Simulation summary

Within DFT-r2SCAN, stishovite (SiO₂) [P4₂/mnm, #136] (remark: doubtful: it includes the strain energy of another functional's geometry) is found to have a ΔE relative to P41212 of 126.2 meV atom⁻¹.
SnF₂ [P4₁2₁2, #92] (starting from the P212121 structure) was studied in DFT (LDA) (remark: doubtful: it includes the strain energy of another functional's geometry), where its ΔE relative to P41212 equals 0.04 meV atom⁻¹.